DFT results

r2SCAN+rVV10 with HSE06 band edges gives a Se-on-Al antisite (Se_Al) in Al2Se3 in Cc (site 4a at 0.03 0.25 0.5) a (+3/+1) level relative to the valence band maximum of 0.08 eV, a (+3/+1) level's depth below the conduction band minimum of 2.89 eV, a (0/-1) level relative to the valence band maximum of 1.04 eV, a (0/-1) level's depth below the conduction band minimum of 1.93 eV, a (-1/-2) level relative to the valence band maximum of 2.02 eV and a (-1/-2) level's depth below the conduction band minimum of 0.95 eV. hybrid DFT (HSE06) gives interstitial H in ZnInAsTe in R3m a (+1/0) level relative to the valence band maximum of 1.01 eV and a (+1/0) level's depth below the conduction band minimum of 0.00 eV. r2SCAN with HSE06 band edges gives Mg incorporated on the Dy sublattice (Mg_Dy) in DyI3O9 in P2_1/c (remark: further charges may be stable; 4f levels left out) a (0/-1) level relative to the valence band maximum of 1.28 eV and a (0/-1) level's depth below the conduction band minimum of 3.62 eV. r2SCAN+rVV10 with HSE06 band edges predicts that Mg on Sm's site in Sm3Au3Bi4 in I-43d (remark: 4f levels left out) has a (0/-1) level relative to the valence band maximum of 0.01 eV and a (0/-1) level's depth below the conduction band minimum of 0.76 eV. hybrid DFT (HSE06) predicts that Ca on Ag's site in CaAgSbTe3 in P21/m (remark: further charges may be stable) has a (+1/-1) level relative to the valence band maximum of 1.19 eV and a (+1/-1) level's depth below the conduction band minimum of 0.02 eV. hybrid DFT (HSE06) gives As on Te's site in ZrGeTe4 in Cmc21 (site 4a at 0 0.48 0.47) a (0/-1) level relative to the valence band maximum of 0.02 eV and a (0/-1) level's depth below the conduction band minimum of 0.72 eV. DD-RSH-CAM predicts that a Ta interstitial (Ta_i) in M-O4TaTb (remark: further charges may be stable; 4f levels left out) has a (+1/0) level relative to the valence band maximum of 5.25 eV, a (+1/0) level's depth below the conduction band minimum of 1.72 eV, a (0/-1) level relative to the valence band maximum of 5.52 eV and a (0/-1) level's depth below the conduction band minimum of 1.46 eV. DD-RSH-CAM predicts that In on Cd's site in Ag2CdSnSeS3 in Cm has a (+1/0) level relative to the valence band maximum of 1.47 eV and a (+1/0) level's depth below the conduction band minimum of 0.02 eV. DFT (r2SCAN) gives the Ta–vacancy complex (Ta_Hf–v_Hf) in ordered Hf0.5Zr0.5O2 in Pc (an ordered alloy) (remark: Ta_Hf–v_Hf(-4) may not be converged; Ta_Hf–v_Hf(-5) may not be converged) a (-4/-5) level relative to the valence band maximum of 4.61 eV. PBE0 gives the Ga–Hf complex (Ga_Si–Hf_Si) in α-quartz O2Si (remark: Ga_Si–Hf_Si(+1) has rearranged away from the named sites; Ga_Si–Hf_Si(0) has rearranged away from the named sites; the host may rearrange around Ga_Si–Hf_Si(+1)) a (+1/0) level relative to the valence band maximum of 0.58 eV. r2SCAN+rVV10 with HSE06 band edges predicts that C incorporated on the As sublattice (C_As) in As4MgSn2Zn in I-4 has a (0/-1) level relative to the valence band maximum of 0.02 eV and a (0/-1) level's depth below the conduction band minimum of 0.95 eV. hybrid DFT (HSE06) gives Sm incorporated on the Sr sublattice (Sm_Sr) in AlP3Sr3 in Cmce (site 8f at 0 0.17 0.15) (remark: 4f levels left out) a (+1/0) level relative to the valence band maximum of 1.76 eV and a (+1/0) level's depth below the conduction band minimum of 0.03 eV.